Computed values

compound; space group; system; theory; VBM depth below vacuum [eV]
Na₃HF₂(100) slab; C2/m; 5.0 Å film; GGA-PBE; 4.3
β-InGaO₃(001) slab; -; 17.7 Å film; GGA-PBE; 6.5
schiavinatoite (BNbO₄); -; (110) facet, 8.9 Å film; PW91; 7.8
BeZnO₂(110) slab; I4̄2d; 9.1 Å film; RPBE+D3; 6.1